First-principles data

Within r2SCAN, BaHg₂F₆ (No. 162) is found to have a Ba-site Vzz of -0.27 ×10²¹ V/m², an asymmetry parameter η of the Ba EFG tensor of 0.00, a magnitude of CQ(Ba) of 1.52 MHz, a highest ν_NQR(Ba) of 0.762 MHz, a F-site Vzz of -6.60 ×10²¹ V/m² and an asymmetry parameter η of the F EFG tensor of 0.37. Within r2SCAN+rVV10, Ti₅P₂Te₄ (No. 166) is found to have a P-site Vzz of 0.30 ×10²¹ V/m² and an asymmetry parameter η of the P EFG tensor of 0.00. Within r2SCAN, BaBiBS₄ (No. 12) is found to have a Ba-site Vzz of 1.96 ×10²¹ V/m², an asymmetry parameter η of the Ba EFG tensor of 0.22, a magnitude of CQ(Ba) of 11.2 MHz, a highest ν_NQR(Ba) of 5.64 MHz, a Bi-site Vzz of -52.3 ×10²¹ V/m² and an asymmetry parameter η of the Bi EFG tensor of 0.53. VFe6Co (P4/mmm) was studied in r2SCAN, where its V-site Vzz equals 0.26 ×10²¹ V/m², its asymmetry parameter η of the V EFG tensor equals 0.00, its magnitude of CQ(V) equals 0.324 MHz, its highest ν_NQR(V) equals 0.069 MHz, its Co-site Vzz equals -0.42 ×10²¹ V/m² and its asymmetry parameter η of the Co EFG tensor equals 0.00.